Calculated properties

Task: estimate the rev-vdW-DF2 result for a sheet of phosphorus (space group P$\bar{3}$m1, No. 164) (1 layer).
Answer: calculated energy gap 1.98 eV
In experiments on P (phosphorene), the band gap is 2.0 eV (monolayer, direct, approximate).